Within GGA-PBEsol, the (100) surface of NiAl2 in Immm (7.8 Å film) is found to have a mean nearest-neighbour distance of 2.486 Å, a film thickness (nucleus to nucleus) of 6.259 Å and a shortest interatomic distance d_min of 2.389 Å. A (010)-oriented slab of RbAg2Cl3 (about 8 Å thick (on the ordered crystal's own axes), with Na for the outermost Ag) was studied in GGA-PBEsol, where its mean nearest-neighbour distance equals 2.711 Å, its thickness between the outermost atoms equals 5.809 Å and its distance from a substituted site to the nearest host atom in the film equals 2.598 Å. Within HSE, tetragonal CdZn2SeTe2 (100) in I-4m2 (10.7 Å film) is found to have a mean nearest-neighbour distance of 2.578 Å, a film thickness (nucleus to nucleus) of 9.254 Å and a shortest interatomic distance d_min of 2.418 Å. orthorhombic Ru2CuAl3 (100) in Pmma (10.4 Å film) was studied in r²SCAN, where its mean nearest-neighbour distance equals 2.535 Å, its film thickness (nucleus to nucleus) equals 8.532 Å and its shortest interatomic distance d_min equals 2.510 Å. orthorhombic YIrSn (001) in Pnma (15.9 Å film) was studied in r²SCAN, where its mean nearest-neighbour distance equals 2.740 Å, its film thickness (nucleus to nucleus) equals 14.54 Å and its shortest interatomic distance d_min equals 2.672 Å. A (10-10)-oriented slab of RhIn2 (about 13 Å thick, with Al for the outermost In) was studied in GGA-PBEsol, where its mean nearest-neighbour distance equals 2.618 Å, its thickness between the outermost atoms equals 10.60 Å and its distance from a substituted site to the nearest host atom in the film equals 2.419 Å. Within GGA-PBEsol, tetragonal Au4Cu (100) in I4/m (6.4 Å film) is found to have a mean nearest-neighbour distance of 2.695 Å, a film thickness (nucleus to nucleus) of 5.574 Å and a shortest interatomic distance d_min of 2.664 Å. rhombohedral Mg2HgZn2Se5 (11-20) in R3m (6.2 Å film) was studied in HSE, where its mean nearest-neighbour distance equals 2.481 Å, its film thickness (nucleus to nucleus) equals 4.799 Å and its shortest interatomic distance d_min equals 2.388 Å. Within GGA-PBEsol, the (10-10) surface of GdAuSn in P63mc (4.0 Å film) is found to have a mean nearest-neighbour distance of 2.814 Å, a film thickness (nucleus to nucleus) of 3.133 Å and a shortest interatomic distance d_min of 2.707 Å. Within r²SCAN, tetragonal YTaAl (100) in P4/nmm (4.1 Å film) is found to have a mean nearest-neighbour distance of 2.756 Å, a film thickness (nucleus to nucleus) of 2.005 Å and a shortest interatomic distance d_min of 2.666 Å. The (100) surface of Ti2TaNi2Al5 in P4/mbm (8.6 Å film) was studied in r²SCAN, where its mean nearest-neighbour distance equals 2.454 Å, its film thickness (nucleus to nucleus) equals 7.830 Å and its shortest interatomic distance d_min equals 2.284 Å. monoclinic Pd8AgGa2 (110) in C2/m (11.4 Å film) was studied in r²SCAN, where its mean nearest-neighbour distance equals 2.540 Å, its film thickness (nucleus to nucleus) equals 10.95 Å and its shortest interatomic distance d_min equals 2.454 Å. Within HSE, monoclinic Cd2ZnSeTe2 (010) in Cm (6.6 Å film) is found to have a mean nearest-neighbour distance of 2.573 Å, a film thickness (nucleus to nucleus) of 4.940 Å and a shortest interatomic distance d_min of 2.391 Å. Within r²SCAN, the (100) surface of PtAg3 in I4/mmm (4.0 Å film) is found to have a mean nearest-neighbour distance of 2.740 Å, a film thickness (nucleus to nucleus) of 2.545 Å and a shortest interatomic distance d_min of 2.737 Å. A freestanding sheet of trigonal GaAlSeS in P3m1 (4 layers) was studied in HSE06+D3, where its mean nearest-neighbour distance equals 2.385 Å, its thickness between the outermost atoms equals 29.10 Å and its mean layer spacing equals 8.140 Å. Within r²SCAN, the (11-20) surface of BaPtBi in P63/mmc (4.7 Å film) is found to have a mean nearest-neighbour distance of 2.910 Å, a film thickness (nucleus to nucleus) of 3.522 Å and a shortest interatomic distance d_min of 2.694 Å. Within HSE, the (010) surface of SrCaZnP2 in Cmc21 (8.0 Å film) is found to have a mean nearest-neighbour distance of 2.632 Å, a film thickness (nucleus to nucleus) of 6.168 Å and a shortest interatomic distance d_min of 2.377 Å. Within HSE, tetragonal InGa4P5 (100) in I-4m2 (5.9 Å film) is found to have a mean nearest-neighbour distance of 2.370 Å, a film thickness (nucleus to nucleus) of 4.481 Å and a shortest interatomic distance d_min of 2.334 Å. Within HSE, orthorhombic CdZn2Te3 (010) in Imm2 (19.7 Å film) is found to have a mean nearest-neighbour distance of 2.668 Å, a film thickness (nucleus to nucleus) of 18.32 Å and a shortest interatomic distance d_min of 2.602 Å. monoclinic TlCuTiTe3 (010) in P21/m (5.8 Å film) was studied in r²SCAN, where its mean nearest-neighbour distance equals 2.702 Å, its film thickness (nucleus to nucleus) equals 4.850 Å and its shortest interatomic distance d_min equals 2.473 Å. Within r²SCAN, triclinic RbCl3 (100) in P-1 (11.0 Å film) is found to have a mean nearest-neighbour distance of 2.546 Å, a film thickness (nucleus to nucleus) of 9.669 Å and a shortest interatomic distance d_min of 2.277 Å. orthorhombic Cr4Ni (010) in Fmmm (7.7 Å film) was studied in r²SCAN, where its mean nearest-neighbour distance equals 2.346 Å, its film thickness (nucleus to nucleus) equals 5.829 Å and its shortest interatomic distance d_min equals 2.266 Å. A (001) film of Tm (about 8 Å thick, with Zr for the outermost Tm) was studied in GGA-PBEsol, where its mean nearest-neighbour distance equals 3.071 Å, its thickness between the outermost atoms equals 3.549 Å and its distance from a substituted site to the nearest host atom in the film equals 3.071 Å. Within r²SCAN, monoclinic In3Al2PSb4 (010) in Cm (8.8 Å film) is found to have a mean nearest-neighbour distance of 2.601 Å, a film thickness (nucleus to nucleus) of 7.497 Å and a shortest interatomic distance d_min of 2.316 Å. monoclinic Ag5Zn2Ga4 (110) in C2/m (9.0 Å film) was studied in r²SCAN, where its mean nearest-neighbour distance equals 2.603 Å, its film thickness (nucleus to nucleus) equals 7.770 Å and its shortest interatomic distance d_min equals 2.492 Å. Within GGA-PBEsol, orthorhombic Fe2Pd6Cu (100) in Fmmm (5.8 Å film) is found to have a mean nearest-neighbour distance of 2.533 Å, a film thickness (nucleus to nucleus) of 3.910 Å and a shortest interatomic distance d_min of 2.515 Å. tetragonal Fe2PtNi (100) in I-4m2 (3.7 Å film) was studied in GGA-PBEsol, where its mean nearest-neighbour distance equals 2.361 Å, its film thickness (nucleus to nucleus) equals 2.124 Å and its shortest interatomic distance d_min equals 2.300 Å. A (010)-oriented slab of Pb3Sn2Se5 (about 9 Å thick ({100} on the underlying cubic axes), with Ge for the outermost Sn) was studied in GGA-PBEsol, where its mean nearest-neighbour distance equals 2.875 Å, its thickness between the outermost atoms equals 5.990 Å and its distance from a substituted site to the nearest host atom in the film equals 2.689 Å. The (010) surface of TaNbGe4 in C2/m (10.1 Å film) was studied in r²SCAN, where its mean nearest-neighbour distance equals 2.681 Å, its film thickness (nucleus to nucleus) equals 8.565 Å and its shortest interatomic distance d_min equals 2.623 Å. hexagonal Li2S (11-20) in P63/mmc (9.7 Å film) was studied in r²SCAN, where its mean nearest-neighbour distance equals 2.299 Å, its film thickness (nucleus to nucleus) equals 7.678 Å and its shortest interatomic distance d_min equals 2.205 Å. Within r²SCAN, monoclinic Sr5Si4 (010) in C2/m (7.2 Å film) is found to have a mean nearest-neighbour distance of 2.875 Å, a film thickness (nucleus to nucleus) of 5.303 Å and a shortest interatomic distance d_min of 2.338 Å. Within HSE, tetragonal BeZnSn2As4 (100) in I-4 (5.7 Å film) is found to have a mean nearest-neighbour distance of 2.390 Å, a film thickness (nucleus to nucleus) of 5.178 Å and a shortest interatomic distance d_min of 2.198 Å.